First-principles data

Formula	Symmetry	System	Theory	Remark	Result
gallium aluminum nitride (GaAl7N8)	No. 8	Al-site Y (Y_Al), ordered alloy, Wyckoff position 2a, coordinated by 4 N at an average distance of 1.90 Å	DD-RSH-CAM	-	zero-phonon energy for electron capture at a centre of charge +1 5.27 eV; E_rel (e⁻ capture at q = +1) 0.72 eV; average phonon energy for electron capture in charge state +1 71 meV; lower bound on the Huang–Rhys factor S for electron capture in charge state +1 10.2; classical barrier for nonradiative electron capture in the +1 charge state 7.19 eV; emission maximum assuming radiative electron capture by a center of charge +1 4.55 eV
diamond cubic Si	Fd-3m	Cu on Si's site	DD-RSH-CAM	this method missed its lab check on levels	ZPL (h⁺ capture at q = -1) 0.57 eV; lattice reorganization energy λ (h⁺ capture, initial q = -1) 0.17 eV; average phonon energy for hole capture in charge state -1 36 meV; lower limit of the Huang-Rhys parameter for hole capture at q = -1 4.7; classical energy barrier for hole capture by multiphonon emission at charge -1 0.24 eV; peak photon energy emitted if hole capture by the -1 charge state is radiative 0.40 eV
ferroelectric orthorhombic hafnium(IV) oxide	-	O-site S (S_O), substitutional site 4a, first coordination shell 3 × Hf and 1 × O, average site-to-neighbour distance 2.21 Å	r2SCAN with HSE06 band edges	-	zero-phonon energy for electron capture at a centre of charge +2 3.99 eV; E_rel (e⁻ capture at q = +2) 2.84 eV; average phonon energy for electron capture in charge state +2 47 meV; lower bound on the Huang–Rhys factor S for electron capture in charge state +2 60.2; classical barrier for nonradiative electron capture in the +2 charge state 0.12 eV; luminescence band width at 300 K for capture of an electron by the defect with charge +2 1.01 eV
zinc monoxide	-	Zn-site Co (Co_Zn)	HSE06	this method missed its lab check on levels	zero-phonon energy for electron capture at a centre of charge +1 1.45 eV; E_rel (e⁻ capture at q = +1) 0.93 eV; average phonon energy for electron capture in charge state +1 73 meV; lower bound on the Huang–Rhys factor S for electron capture in charge state +1 12.7; classical barrier for nonradiative electron capture in the +1 charge state 0.07 eV
anatase titanium(IV) oxide	No. 141	Ti-site In (In_Ti)	r2SCAN with HSE06 band edges	this method missed its lab check on levels	zero-phonon energy for electron capture at a centre of charge 0 2.78 eV; E_rel (e⁻ capture at q = 0) 1.08 eV; average phonon energy for electron capture in charge state 0 59 meV; lower bound on the Huang–Rhys factor S for electron capture in charge state 0 18.3; classical barrier for nonradiative electron capture in the 0 charge state 0.68 eV; luminescence band width at 300 K for capture of an electron by the defect with charge 0 0.66 eV
aluminium nitride	-	Al-site Sr (Sr_Al)	DD-RSH-CAM	a lower state may be missing; this method missed its lab check on levels	zero-phonon energy for electron capture at a centre of charge 0 4.41 eV; E_rel (e⁻ capture at q = 0) 0.84 eV; average phonon energy for electron capture in charge state 0 74 meV; lower bound on the Huang–Rhys factor S for electron capture in charge state 0 11.4; classical barrier for nonradiative electron capture in the 0 charge state 3.78 eV; emission maximum assuming radiative electron capture by a center of charge 0 3.57 eV
rhombohedral yttrium oxide fluoride	No. 166	Y-site Hf (Hf_Y)	DD-RSH-CAM	a charge may not be stable; this method missed its lab check on levels	ZPL (h⁺ capture at q = 0) 7.15 eV; lattice reorganization energy λ (h⁺ capture, initial q = 0) 1.34 eV; average phonon energy for hole capture in charge state 0 61 meV; lower limit of the Huang-Rhys parameter for hole capture at q = 0 22.0; classical energy barrier for hole capture by multiphonon emission at charge 0 6.29 eV; peak photon energy emitted if hole capture by the 0 charge state is radiative 5.81 eV
diamond (carbon)	-	Br on a lattice site (Br_C)	r2SCAN with HSE06 band edges	-	ZPL (h⁺ capture at q = 0) 3.04 eV; lattice reorganization energy λ (h⁺ capture, initial q = 0) 0.66 eV; average phonon energy for hole capture in charge state 0 72 meV; lower limit of the Huang-Rhys parameter for hole capture at q = 0 9.2; classical energy barrier for hole capture by multiphonon emission at charge 0 2.16 eV; emission bandwidth at 300 K for hole capture by a center of charge 0 0.54 eV
GeSi3	No. 115	Si-site vanadium, ordered alloy, Wyckoff position 2g with 2 Si and 2 Ge neighbors at an average distance of 2.38 Å	r2SCAN with HSE06 band edges	this method missed its lab check on levels	zero-phonon energy for electron capture at a centre of charge 0 0.70 eV; E_rel (e⁻ capture at q = 0) 0.05 eV; luminescence band width at 300 K for capture of an electron by the defect with charge 0 0.11 eV
hafnium zirconate	No. 65	Hf-site La (La_Hf)	HSE06	a lower state may be missing; a charge may not be stable; not checked against measurements	zero-phonon energy for electron capture at a centre of charge 0 4.92 eV; E_rel (e⁻ capture at q = 0) 1.41 eV; average phonon energy for electron capture in charge state 0 48 meV; lower bound on the Huang–Rhys factor S for electron capture in charge state 0 29.1; classical barrier for nonradiative electron capture in the 0 charge state 2.19 eV; emission maximum assuming radiative electron capture by a center of charge 0 3.51 eV
tetragonal barium metatitanate	-	Ba-site Fe (Fe_Ba)	r2SCAN with HSE06 band edges	the perfect host is probably unstable at 0 K; this method missed its lab check on levels	ZPL (h⁺ capture at q = 0) 2.20 eV; lattice reorganization energy λ (h⁺ capture, initial q = 0) 1.70 eV; average phonon energy for hole capture in charge state 0 41 meV; lower limit of the Huang-Rhys parameter for hole capture at q = 0 41.7; classical energy barrier for hole capture by multiphonon emission at charge 0 0.04 eV
rhombohedral moly disulfide	-	Cr in an interstitial position (Cr_i)	DD-RSH-CAM	a lower state may be missing; a less sure level; this method missed its lab check on levels	zero-phonon energy for electron capture at a centre of charge +2 0.86 eV; E_rel (e⁻ capture at q = +2) 0.04 eV; emission maximum assuming radiative electron capture by a center of charge +2 0.82 eV; luminescence band width at 300 K for capture of an electron by the defect with charge +2 0.11 eV